r²SCAN+rVV10 run on KCdZnBr5 (C2/c, No. 15) finished: mean Bader charge (K) = 0.86 e, mean Bader charge (Cd) = 1.10 e, mean Bader charge (Zn) = 1.03 e, mean Bader charge (Br) = -0.60 e
r²SCAN run on Sr2Cu3Zn2 (C2/m, No. 12) finished: mean Bader charge (Sr) = 1.26 e, mean Bader charge (Cu) = -0.59 e, mean Bader charge (Zn) = -0.38 e
r²SCAN+rVV10 run on C15H18ClNO2 (P21, No. 4) finished: mean Bader charge (C) = 0.16 e, mean Bader charge (H) = 0.08 e, mean Bader charge (O) = -1.28 e, mean Bader charge (N) = -1.08 e, mean Bader charge (Cl) = -0.28 e
r²SCAN+rVV10 run on CsBiCdCl6 (P312, No. 149) finished: mean Bader charge (Cs) = 0.90 e, mean Bader charge (Bi) = 1.77 e, mean Bader charge (Cd) = 1.23 e, mean Bader charge (Cl) = -0.65 e
r²SCAN run on Rh6Ga5 (Immm, No. 71) finished: mean Bader charge (Rh) = -0.55 e, mean Bader charge (Ga) = 0.66 e
r²SCAN run on Ga5Al (P21/m) finished: mean Bader charge (Ga) = -0.17 e, mean Bader charge (Al) = 0.86 e
r²SCAN run on V4Mn3Ir (Pmmm) finished: mean Bader charge (V) = 0.76 e, mean Bader charge (Mn) = -0.42 e, mean Bader charge (Ir) = -1.79 e
r²SCAN+rVV10 run on BiAlS (C2/m, No. 12) finished: mean Bader charge (Bi) = -0.42 e, mean Bader charge (Al) = 2.04 e, mean Bader charge (S) = -1.62 e
r²SCAN run on MnNiPdAl (F-43m, No. 216) finished: mean Bader charge (Mn) = 0.74 e, mean Bader charge (Ni) = -0.82 e, mean Bader charge (Pd) = -1.61 e, mean Bader charge (Al) = 1.69 e
r²SCAN+rVV10 run on ScSe2S (Cmcm, No. 63) finished: mean Bader charge (Sc) = 1.82 e, mean Bader charge (Se) = -0.28 e, mean Bader charge (S) = -1.27 e
r²SCAN+rVV10 run on C10H13Cl3S2Se (P-1, No. 2) finished: mean Bader charge (C) = -0.08 e, mean Bader charge (H) = 0.09 e, mean Bader charge (Se) = 0.62 e, mean Bader charge (S) = 0.23 e, mean Bader charge (Cl) = -0.48 e
r²SCAN run on Mg(NO3)3 (Cc, No. 9) finished: mean Bader charge (Mg) = 1.79 e, mean Bader charge (N) = 0.95 e, mean Bader charge (O) = -0.52 e
r²SCAN+U run on CuSe3O9 (Cc, No. 9) finished: mean Bader charge (Cu) = 1.36 e, mean Bader charge (Se) = 2.63 e, mean Bader charge (O) = -1.03 e
r²SCAN run on Li3OsO4 (P2/c) finished: mean Bader charge (Li) = 0.90 e, mean Bader charge (Os) = 2.25 e, mean Bader charge (O) = -1.24 e
r²SCAN run on CsGdZnO3 (Cmcm, No. 63) finished: mean Bader charge (Cs) = 0.84 e, mean Bader charge (Gd) = 2.10 e, mean Bader charge (Zn) = 1.15 e, mean Bader charge (O) = -1.36 e
r²SCAN+rVV10 run on C12H11Br2CuN3 (P21) finished: mean Bader charge (Cu) = 1.03 e, mean Bader charge (C) = 0.23 e, mean Bader charge (N) = -1.30 e, mean Bader charge (H) = 0.07 e, mean Bader charge (Br) = -0.36 e